DFT results

When the initial uptake of MoCl5 after the inhibitor acetylacetone (enol) (100 Pa; a full layer wherever it stays) on wurtzite CoO(0001) with 5.7 bridging OH per nm² (a model of cobalt's native oxide) versus amorphous SiO2 with 4.1 OH per nm² (precursor at 10 Pa) is calculated with transition-state theory on rev-vdW-DF2//r2SCAN+rVV10 (no better than guessing on published processes) (remark: this method missed its lab check on sticking probabilities; first steps on ideal surfaces, not a film's selectivity; one patch of a glass that a learned potential made; the slab has a lower form; this approach missed its lab check on selectivity; this method nearly closes the oxide's gap; uptake on SiO2 may be too low; uptake on oxidised Co may be too high), the log10 of the uptake rate on oxidised Co over that on SiO2 (250 °C) is 2.0.